HSE06 predicts that a V2AgO6(100) slab (P-1) (film thickness 3.5 Å) has an electron affinity (EA) of 6.0 eV.
PBEsol gives the (101) surface of YTi2S4I (P4/mmm) (12.4 Å film) a density of states within about 0.2 eV of the Fermi energy of 0.493 states/eV per atom.